Relaxed structures from a DFT study of interstitial Be at the threading edge (a-type) dislocation in GaN (P63mc)

They can include metastable forms and reference structures, such as a clean host or a free molecule. Learned potentials proposed many of the starting structures, and made any amorphous part.

The defect in the dipole's cell (BeGa340N340, charge +3, net moment 1 μB), relaxed in r2SCAN:
681
Lattice="27.1054 0 -0.0001 1.511 27.6512 -0.0001 0 0 10.3674" pbc="T T T"
Ga 12.819 1.769 -0.001
Ga 26.248 1.755 0
Ga 2.558 1.935 0.002
Ga 9.424 1.946 0.001
Ga 5.996 2.107 0.003
Ga 4.134 4.705 0.015
Ga 7.853 4.723 0.015
Ga 1.943 7.345 0.004
Ga 10.046 7.397 0.003
Ga 4.793 7.805 0.006
Ga 7.203 7.826 0.006
Ga 27.196 10.037 0.001
Ga 11.897 10.127 0
Ga 3.001 10.392 0.005
Ga 8.983 10.436 0.005
Ga 5.991 10.635 0.007
Ga 4.448 13.291 0.004
Ga 7.522 13.312 0.004
Ga 2.901 15.983 -0.001
Ga 9.049 16.026 -0.001
Ga 5.973 16.07 0
Ga 19.552 18.011 0.009
Ga 22.51 18.033 0.009
Ga 1.304 18.69 -0.001
Ga 18.489 21.145 0.012
Ga 23.567 21.177 0.013
Ga 15.424 21.313 0.002
Ga 26.647 21.365 0.003
Ga 21.033 23.678 0.023
Ga 17.486 23.921 0.006
Ga 24.586 23.944 0.006
Ga 14.113 24.099 0
Ga 27.979 24.127 0
Ga 19.342 26.483 0.001
Ga 22.722 26.486 0.001
Ga 15.929 26.67 0.001
Ga 26.151 26.677 0.001
Ga 12.544 26.849 0
Ga 2.452 26.854 0
Ga 5.837 26.997 0
Ga 9.174 26.995 -0.001
Be 21.028 20.183 0.077
N 19.524 7.005 1.948
N 22.737 7.026 1.949
N 16.318 7.069 1.95
N 17.975 9.81 1.939
N 21.079 9.774 1.938
N 14.9 9.947 1.942
N 24.176 9.852 1.94
N 27.219 10.046 1.944
N 11.87 10.138 1.945
N 3.039 10.377 1.932
N 8.941 10.42 1.932
N 5.989 10.66 1.92
N 19.525 12.554 1.929
N 22.576 12.576 1.929
N 16.499 12.696 1.935
N 25.587 12.767 1.935
N 13.505 12.909 1.94
N 1.437 13.065 1.936
N 10.533 13.135 1.937
N 4.438 13.3 1.933
N 7.528 13.321 1.933
N 21.038 15.282 1.909
N 18.041 15.42 1.929
N 24.029 15.464 1.929
N 15.079 15.679 1.938
N 26.977 15.78 1.936
N 12.085 15.878 1.938
N 2.887 15.994 1.937
N 9.059 16.036 1.938
N 5.971 16.074 1.938
N 19.571 18.074 1.918
N 22.489 18.094 1.917
N 16.684 18.436 1.935
N 25.372 18.497 1.934
N 13.673 18.622 1.94
N 1.295 18.7 1.94
N 4.389 18.808 1.942
N 7.511 18.828 1.942
N 10.618 18.762 1.941
N 9.107 21.547 1.949
N 12.292 21.457 1.95
N 5.906 21.561 1.949
N 19.521 1.524 1.963
N 16.193 1.582 1.964
N 22.856 1.57 1.963
N 12.816 1.748 1.964
N 26.253 1.729 1.964
N 2.564 1.916 1.968
N 9.418 1.93 1.969
N 5.995 2.092 1.978
N 17.881 4.274 1.956
N 21.164 4.26 1.956
N 24.473 4.332 1.959
N 14.585 4.368 1.959
N 0.735 4.494 1.966
N 11.238 4.534 1.967
N 4.174 4.71 1.983
N 7.812 4.73 1.984
N 25.964 7.14 1.953
N 13.11 7.207 1.954
N 2.112 7.356 1.959
N 9.872 7.409 1.96
N 5.21 7.801 1.951
N 6.784 7.812 1.951
N 18.531 21.153 1.955
N 23.522 21.177 1.955
N 15.45 21.307 1.956
N 26.62 21.352 1.956
N 2.701 21.495 1.95
N 21.031 23.613 1.99
N 17.492 23.888 1.969
N 24.578 23.905 1.969
N 14.119 24.073 1.959
N 27.974 24.094 1.959
N 4.208 24.235 1.958
N 10.8 24.221 1.958
N 7.507 24.279 1.957
N 19.349 26.449 1.971
N 22.715 26.45 1.971
N 15.934 26.639 1.965
N 26.147 26.64 1.965
N 2.45 26.823 1.963
N 12.548 26.823 1.963
N 5.834 26.977 1.966
N 9.178 26.976 1.966
Ga 19.861 19.906 2.428
Ga 22.195 19.926 2.428
Ga 17.851 0.666 2.59
Ga 21.19 0.665 2.59
Ga 14.472 0.826 2.592
Ga 24.584 0.824 2.593
Ga 0.887 1.002 2.595
Ga 11.086 1.004 2.594
Ga 4.307 1.169 2.595
Ga 7.682 1.17 2.594
Ga 16.221 3.431 2.59
Ga 19.52 3.374 2.589
Ga 22.826 3.416 2.59
Ga 12.887 3.582 2.593
Ga 26.178 3.56 2.593
Ga 2.475 3.741 2.602
Ga 9.506 3.759 2.602
Ga 5.995 3.952 2.609
Ga 17.909 6.116 2.588
Ga 21.134 6.101 2.588
Ga 14.688 6.209 2.589
Ga 24.37 6.17 2.589
Ga 0.522 6.321 2.59
Ga 11.455 6.367 2.589
Ga 3.803 6.507 2.604
Ga 8.19 6.53 2.604
Ga 19.519 8.842 2.587
Ga 16.402 8.909 2.589
Ga 22.649 8.863 2.589
Ga 25.755 8.975 2.593
Ga 13.325 9.051 2.593
Ga 1.696 9.184 2.601
Ga 10.297 9.245 2.601
Ga 4.606 9.579 2.601
Ga 7.385 9.597 2.6
Ga 17.978 11.64 2.587
Ga 21.057 11.601 2.586
Ga 24.132 11.683 2.588
Ga 14.943 11.791 2.589
Ga 27.153 11.893 2.591
Ga 11.948 11.996 2.591
Ga 3.006 12.213 2.595
Ga 8.977 12.257 2.595
Ga 5.989 12.436 2.599
Ga 19.508 14.366 2.582
Ga 22.577 14.388 2.582
Ga 16.49 14.527 2.586
Ga 25.59 14.599 2.587
Ga 13.52 14.761 2.586
Ga 1.442 14.904 2.589
Ga 10.529 14.975 2.59
Ga 4.448 15.115 2.594
Ga 7.51 15.136 2.594
Ga 21.036 17.061 2.581
Ga 18.032 17.233 2.59
Ga 24.037 17.278 2.591
Ga 15.114 17.527 2.584
Ga 26.952 17.62 2.586
Ga 12.105 17.719 2.588
Ga 2.871 17.821 2.59
Ga 5.956 17.901 2.59
Ga 9.05 17.864 2.59
Ga 16.925 20.258 2.607
Ga 25.138 20.313 2.607
Ga 1.152 20.525 2.591
Ga 13.822 20.455 2.589
Ga 4.323 20.637 2.588
Ga 10.676 20.593 2.587
Ga 7.504 20.658 2.588
Ga 19.128 22.919 2.596
Ga 22.935 22.94 2.596
Ga 15.736 23.128 2.586
Ga 26.342 23.168 2.586
Ga 2.577 23.322 2.587
Ga 12.419 23.287 2.586
Ga 5.869 23.393 2.587
Ga 9.14 23.379 2.587
Ga 21.031 25.535 2.591
Ga 17.59 25.722 2.594
Ga 24.48 25.736 2.594
Ga 14.197 25.903 2.591
Ga 27.894 25.921 2.592
Ga 4.172 26.069 2.59
Ga 7.506 26.116 2.59
Ga 10.833 26.057 2.59
N 20.237 19.868 4.435
N 21.823 19.881 4.435
N 17.91 6.123 4.541
N 21.13 6.11 4.541
N 14.7 6.213 4.542
N 24.357 6.179 4.542
N 0.47 6.321 4.541
N 11.51 6.361 4.542
N 3.638 6.503 4.54
N 8.358 6.523 4.54
N 19.516 8.838 4.532
N 16.399 8.901 4.533
N 22.648 8.859 4.532
N 13.33 9.035 4.535
N 25.752 8.964 4.533
N 1.684 9.162 4.538
N 10.312 9.218 4.539
N 4.567 9.554 4.515
N 7.428 9.574 4.516
N 17.967 11.627 4.526
N 21.058 11.591 4.525
N 24.145 11.669 4.526
N 14.932 11.775 4.53
N 27.168 11.874 4.532
N 11.933 11.97 4.534
N 3.015 12.191 4.526
N 8.97 12.234 4.527
N 5.99 12.396 4.518
N 19.502 14.347 4.514
N 22.589 14.369 4.515
N 16.489 14.521 4.525
N 25.597 14.592 4.526
N 13.511 14.739 4.531
N 1.451 14.886 4.528
N 10.518 14.954 4.53
N 4.455 15.092 4.527
N 7.501 15.113 4.527
N 21.039 17.016 4.498
N 18.077 17.245 4.519
N 23.997 17.29 4.519
N 15.138 17.513 4.531
N 26.93 17.609 4.53
N 12.112 17.704 4.534
N 2.862 17.809 4.532
N 5.951 17.89 4.533
N 9.047 17.851 4.533
N 13.886 20.449 4.546
N 28.196 20.523 4.545
N 4.302 20.638 4.542
N 10.694 20.591 4.542
N 7.502 20.659 4.541
N 2.564 23.338 4.549
N 12.43 23.298 4.55
N 5.865 23.408 4.547
N 9.142 23.393 4.548
N 17.846 0.69 4.558
N 21.196 0.691 4.558
N 14.468 0.852 4.556
N 24.587 0.855 4.555
N 0.892 1.04 4.558
N 11.08 1.037 4.558
N 4.314 1.212 4.564
N 7.674 1.211 4.564
N 19.519 3.391 4.55
N 22.83 3.439 4.55
N 16.216 3.45 4.551
N 12.884 3.604 4.553
N 26.182 3.587 4.553
N 2.482 3.779 4.566
N 9.5 3.793 4.566
N 5.995 4.031 4.585
N 17.112 20.247 4.557
N 24.955 20.304 4.557
N 19.198 22.932 4.567
N 22.869 22.955 4.567
N 15.769 23.134 4.553
N 26.31 23.179 4.553
N 21.031 25.566 4.569
N 17.599 25.737 4.562
N 24.472 25.755 4.561
N 14.2 25.926 4.555
N 27.89 25.949 4.555
N 4.174 26.1 4.555
N 7.505 26.142 4.554
N 10.83 26.085 4.555
Ga 19.643 18.106 5.148
Ga 22.419 18.126 5.149
Ga 19.52 1.548 5.181
Ga 16.19 1.608 5.182
Ga 22.858 1.599 5.182
Ga 12.821 1.766 5.183
Ga 26.247 1.752 5.184
Ga 2.557 1.933 5.185
Ga 9.425 1.944 5.185
Ga 5.996 2.106 5.187
Ga 17.883 4.287 5.178
Ga 21.16 4.276 5.179
Ga 24.462 4.348 5.179
Ga 14.595 4.38 5.179
Ga 0.708 4.498 5.183
Ga 11.265 4.534 5.182
Ga 4.134 4.705 5.199
Ga 7.854 4.723 5.199
Ga 19.522 7.009 5.177
Ga 22.719 7.031 5.177
Ga 16.333 7.07 5.176
Ga 25.911 7.141 5.178
Ga 13.165 7.205 5.177
Ga 1.942 7.347 5.188
Ga 10.046 7.397 5.187
Ga 4.792 7.806 5.189
Ga 7.203 7.826 5.19
Ga 17.973 9.801 5.178
Ga 21.074 9.768 5.178
Ga 24.166 9.846 5.18
Ga 14.91 9.938 5.179
Ga 27.194 10.042 5.184
Ga 11.898 10.129 5.184
Ga 3 10.394 5.189
Ga 8.984 10.437 5.189
Ga 5.991 10.636 5.191
Ga 19.518 12.537 5.177
Ga 22.58 12.56 5.178
Ga 16.494 12.686 5.177
Ga 25.589 12.76 5.179
Ga 13.501 12.893 5.179
Ga 1.442 13.063 5.182
Ga 10.532 13.131 5.182
Ga 4.447 13.292 5.188
Ga 7.522 13.313 5.188
Ga 21.038 15.25 5.179
Ga 18.05 15.413 5.174
Ga 24.021 15.46 5.174
Ga 15.074 15.66 5.178
Ga 26.984 15.768 5.18
Ga 12.079 15.864 5.181
Ga 2.895 15.985 5.183
Ga 9.051 16.027 5.183
Ga 5.971 16.071 5.184
Ga 16.717 18.412 5.186
Ga 25.342 18.477 5.188
Ga 13.691 18.605 5.182
Ga 1.279 18.689 5.183
Ga 4.382 18.805 5.183
Ga 7.508 18.825 5.182
Ga 10.621 18.753 5.182
Ga 18.836 21.107 5.169
Ga 23.223 21.133 5.168
Ga 15.547 21.297 5.173
Ga 26.527 21.347 5.174
Ga 2.67 21.499 5.18
Ga 9.113 21.55 5.18
Ga 12.324 21.455 5.179
Ga 5.897 21.567 5.18
Ga 21.031 23.693 5.196
Ga 17.512 23.896 5.189
Ga 24.559 23.917 5.189
Ga 14.13 24.084 5.182
Ga 27.962 24.111 5.183
Ga 10.802 24.233 5.181
Ga 4.204 24.251 5.181
Ga 7.507 24.29 5.181
Ga 19.344 26.486 5.184
Ga 22.72 26.489 5.184
Ga 15.935 26.662 5.185
Ga 26.145 26.668 5.185
Ga 2.448 26.848 5.184
Ga 12.549 26.843 5.183
Ga 5.836 26.993 5.183
Ga 9.175 26.991 5.183
N 19.521 1.523 7.146
N 16.193 1.582 7.148
N 22.856 1.569 7.147
N 12.816 1.746 7.148
N 26.252 1.727 7.147
N 17.881 4.273 7.14
N 21.164 4.26 7.14
N 24.473 4.332 7.143
N 14.585 4.367 7.143
N 0.734 4.494 7.15
N 19.524 7.005 7.132
N 22.737 7.026 7.133
N 16.319 7.069 7.133
N 25.964 7.14 7.137
N 13.111 7.207 7.137
N 2.112 7.357 7.143
N 9.872 7.409 7.143
N 5.209 7.801 7.134
N 6.783 7.813 7.134
N 17.975 9.81 7.123
N 21.079 9.774 7.122
N 14.901 9.948 7.126
N 24.175 9.853 7.124
N 27.218 10.047 7.127
N 11.87 10.139 7.129
N 3.038 10.377 7.116
N 8.941 10.421 7.116
N 5.988 10.661 7.103
N 19.526 12.555 7.113
N 22.575 12.576 7.113
N 16.502 12.699 7.117
N 25.584 12.771 7.117
N 13.506 12.91 7.123
N 1.436 13.067 7.12
N 10.533 13.136 7.121
N 4.437 13.3 7.117
N 7.528 13.321 7.117
N 21.037 15.282 7.101
N 18.049 15.425 7.105
N 24.019 15.47 7.105
N 15.082 15.681 7.122
N 26.974 15.783 7.12
N 12.087 15.879 7.122
N 2.885 15.995 7.12
N 9.059 16.036 7.121
N 5.971 16.075 7.122
N 19.591 18.111 7.077
N 22.467 18.133 7.078
N 16.691 18.435 7.123
N 25.365 18.496 7.123
N 13.679 18.622 7.123
N 1.289 18.7 7.123
N 4.387 18.808 7.125
N 7.511 18.827 7.125
N 10.62 18.762 7.124
N 18.644 21.123 7.11
N 23.412 21.147 7.109
N 15.47 21.312 7.118
N 26.601 21.357 7.117
N 2.694 21.495 7.128
N 9.109 21.547 7.131
N 12.3 21.457 7.128
N 5.904 21.561 7.131
N 14.122 24.07 7.142
N 27.97 24.091 7.142
N 4.206 24.234 7.141
N 10.801 24.22 7.141
N 7.507 24.279 7.14
N 15.937 26.634 7.148
N 26.144 26.635 7.148
N 2.449 26.822 7.146
N 12.548 26.822 7.146
N 5.834 26.976 7.149
N 9.178 26.976 7.149
N 2.563 1.915 7.152
N 9.419 1.93 7.152
N 5.995 2.092 7.162
N 11.238 4.534 7.15
N 4.173 4.71 7.167
N 7.813 4.729 7.168
N 21.031 23.615 7.179
N 17.503 23.871 7.154
N 24.568 23.888 7.154
N 19.35 26.448 7.156
N 22.714 26.448 7.156
Ga 17.851 0.665 7.774
Ga 21.19 0.664 7.774
Ga 14.474 0.823 7.775
Ga 24.583 0.822 7.775
Ga 0.887 1.002 7.778
Ga 11.086 1.004 7.777
Ga 4.307 1.169 7.778
Ga 7.682 1.17 7.777
Ga 16.221 3.431 7.773
Ga 19.52 3.373 7.773
Ga 22.826 3.416 7.773
Ga 12.888 3.582 7.776
Ga 26.178 3.559 7.777
Ga 2.475 3.741 7.786
Ga 9.506 3.759 7.785
Ga 5.995 3.952 7.793
Ga 17.909 6.116 7.771
Ga 21.134 6.101 7.771
Ga 14.688 6.209 7.772
Ga 24.37 6.17 7.772
Ga 0.522 6.321 7.774
Ga 11.455 6.366 7.773
Ga 3.803 6.507 7.788
Ga 8.19 6.53 7.788
Ga 19.519 8.842 7.771
Ga 16.402 8.91 7.773
Ga 22.649 8.863 7.772
Ga 25.755 8.975 7.776
Ga 13.325 9.052 7.776
Ga 1.696 9.185 7.784
Ga 10.297 9.245 7.784
Ga 4.606 9.579 7.784
Ga 7.385 9.598 7.784
Ga 17.978 11.64 7.77
Ga 21.057 11.601 7.77
Ga 24.132 11.684 7.772
Ga 14.945 11.793 7.771
Ga 27.151 11.895 7.774
Ga 11.948 11.997 7.774
Ga 3.005 12.214 7.778
Ga 8.978 12.258 7.778
Ga 5.989 12.436 7.783
Ga 19.507 14.364 7.769
Ga 22.579 14.386 7.769
Ga 16.493 14.53 7.767
Ga 25.586 14.602 7.768
Ga 13.521 14.762 7.77
Ga 1.44 14.905 7.773
Ga 10.53 14.976 7.773
Ga 4.447 15.115 7.777
Ga 7.51 15.137 7.777
Ga 21.036 17.062 7.751
Ga 18.042 17.233 7.759
Ga 24.027 17.278 7.76
Ga 15.115 17.526 7.773
Ga 26.951 17.62 7.775
Ga 12.107 17.72 7.771
Ga 2.869 17.822 7.774
Ga 5.956 17.902 7.773
Ga 9.051 17.865 7.773
Ga 19.793 19.839 7.849
Ga 22.264 19.862 7.849
Ga 16.93 20.265 7.758
Ga 25.131 20.321 7.758
Ga 1.144 20.527 7.765
Ga 13.829 20.456 7.763
Ga 4.32 20.637 7.768
Ga 10.679 20.594 7.767
Ga 7.505 20.658 7.769
Ga 19.143 22.912 7.79
Ga 22.921 22.933 7.789
Ga 15.738 23.129 7.772
Ga 26.341 23.169 7.772
Ga 2.576 23.322 7.77
Ga 12.419 23.286 7.769
Ga 5.869 23.392 7.77
Ga 9.14 23.379 7.77
Ga 21.031 25.533 7.775
Ga 17.593 25.714 7.772
Ga 24.477 25.729 7.772
Ga 14.198 25.902 7.773
Ga 27.893 25.92 7.773
Ga 4.172 26.069 7.773
Ga 7.506 26.116 7.773
Ga 10.833 26.057 7.773
N 17.847 0.686 9.742
N 21.194 0.688 9.742
N 14.467 0.857 9.738
N 24.589 0.86 9.738
N 0.894 1.045 9.741
N 11.078 1.042 9.741
N 4.315 1.215 9.748
N 7.673 1.214 9.748
N 16.217 3.45 9.734
N 19.519 3.39 9.734
N 22.829 3.439 9.734
N 12.883 3.606 9.737
N 26.182 3.59 9.737
N 2.483 3.781 9.749
N 9.499 3.794 9.749
N 17.91 6.122 9.725
N 21.13 6.109 9.725
N 14.701 6.213 9.725
N 24.357 6.179 9.725
N 0.47 6.321 9.725
N 11.51 6.361 9.725
N 3.638 6.502 9.723
N 8.358 6.524 9.723
N 19.517 8.838 9.716
N 16.399 8.9 9.716
N 22.648 8.858 9.716
N 13.328 9.032 9.718
N 25.752 8.963 9.717
N 1.686 9.159 9.722
N 10.312 9.217 9.723
N 4.568 9.553 9.699
N 7.428 9.573 9.699
N 17.968 11.627 9.709
N 21.058 11.592 9.708
N 24.145 11.668 9.71
N 14.927 11.767 9.713
N 27.174 11.866 9.714
N 11.931 11.967 9.718
N 3.018 12.188 9.71
N 8.969 12.232 9.71
N 5.991 12.394 9.701
N 19.499 14.353 9.701
N 22.591 14.374 9.701
N 16.469 14.5 9.705
N 25.617 14.571 9.705
N 13.501 14.733 9.714
N 1.461 14.88 9.711
N 10.513 14.951 9.713
N 4.459 15.089 9.71
N 7.501 15.11 9.71
N 21.038 17.056 9.674
N 18.009 17.196 9.686
N 24.065 17.241 9.686
N 15.103 17.502 9.715
N 26.965 17.598 9.714
N 12.094 17.7 9.716
N 2.879 17.805 9.715
N 9.042 17.848 9.716
N 5.956 17.888 9.715
N 16.885 20.261 9.708
N 25.181 20.319 9.708
N 13.808 20.45 9.72
N 1.165 20.524 9.719
N 4.325 20.638 9.722
N 10.669 20.591 9.722
N 7.502 20.658 9.722
N 15.74 23.145 9.742
N 26.34 23.191 9.741
N 2.576 23.344 9.733
N 12.417 23.304 9.733
N 5.869 23.411 9.731
N 9.138 23.395 9.731
N 17.59 25.75 9.74
N 24.481 25.769 9.739
N 14.194 25.936 9.737
N 27.897 25.96 9.737
N 4.177 26.105 9.738
N 7.505 26.145 9.737
N 10.827 26.09 9.738
N 5.995 4.032 9.768
N 19.687 19.828 9.76
N 22.376 19.853 9.76
N 19.143 22.916 9.76
N 22.924 22.942 9.759
N 21.032 25.549 9.754
Ga 19.52 1.547 10.365
Ga 16.19 1.607 10.365
Ga 22.857 1.598 10.365
Ga 17.883 4.287 10.362
Ga 21.16 4.275 10.362
Ga 24.461 4.348 10.363
Ga 14.596 4.379 10.362
Ga 0.708 4.499 10.366
Ga 11.264 4.534 10.365
Ga 19.522 7.009 10.36
Ga 22.719 7.031 10.361
Ga 16.334 7.069 10.36
Ga 25.911 7.141 10.362
Ga 13.165 7.203 10.361
Ga 17.974 9.801 10.361
Ga 21.074 9.768 10.362
Ga 24.165 9.845 10.364
Ga 14.908 9.934 10.363
Ga 19.519 12.539 10.362
Ga 22.58 12.561 10.363
Ga 16.487 12.674 10.362
Ga 25.597 12.748 10.364
Ga 13.498 12.889 10.362
Ga 1.445 13.059 10.365
Ga 10.53 13.129 10.366
Ga 21.038 15.264 10.355
Ga 18.021 15.386 10.363
Ga 24.05 15.432 10.364
Ga 15.062 15.653 10.361
Ga 26.995 15.761 10.362
Ga 12.073 15.862 10.364
Ga 16.672 18.412 10.359
Ga 25.385 18.478 10.36
Ga 13.665 18.606 10.365
Ga 4.392 18.806 10.366
Ga 7.508 18.825 10.366
Ga 10.61 18.754 10.366
Ga 2.71 21.505 10.365
Ga 12.282 21.461 10.365
Ga 5.907 21.569 10.365
Ga 9.103 21.552 10.365
Ga 10.795 24.239 10.365
Ga 4.211 24.257 10.365
Ga 7.507 24.294 10.365
